DFT results

compound  system  functional  remark  thickness below which it is more stable than the wurtzite (P63mc) phase (at that phase's density) [nm]
free film of layered hexagonal (P63/mmc) GaN  bare, from bulk and surface energies alone  one-shot HSE06 on r2SCAN+rVV10 orbitals and geometries  the same calculation in r2SCAN+rVV10 missed its lab check; rough under about 2 nm  0.85